First-principles data

Sc4SnTe4 in C2/m | r²SCAN+rVV10 | B$_0$ 48 GPa